First-principles data

Within DFT-HSE06, γII-Li$_2$MnSiO$_4$ is found to have a calculated smallest direct gap of 4.92 eV.
Within DFT-HSE06, Gd$_2$Si$_2$O$_7$ (space group P4$_1$2$_1$2) is found to have a calculated smallest direct gap of 6.74 eV.
C7H6AgF3N4O3S (space group P21) was studied in DFT-HSE06, where its calculated smallest direct gap equals 4.89 eV and its calculated SOC-corrected band gap equals 4.66 eV.
Within DFT-HSE06, RbTlPu$_2$Cl$_8$ (space group P2/m) is found to have a calculated smallest direct gap of 3.59 eV.
TlAgMg$_2$F$_6$ (space group Fm$\bar{3}$m) was studied in DFT-HSE06, where its calculated smallest direct gap equals 5.13 eV, its calculated SOC-corrected band gap equals 4.00 eV and its calculated smallest same-k valence-to-conduction gap with SOC equals 5.08 eV.
Within DFT-r2SCAN, Nb2Ir2GeSi (space group Pm) is found to have a calculated smallest direct gap of 1.12 eV and a calculated SOC-corrected band gap of 0.72 eV.
VBO$_4$ (space group I$\bar{4}$) was studied in DFT-HSE06, where its calculated smallest direct gap equals 4.50 eV and its calculated SOC-corrected band gap equals 4.49 eV.
KMnH$_2$BP$_2$O$_9$ (space group P2$_1$/c) was studied in DFT-HSE06, where its calculated smallest direct gap equals 5.68 eV.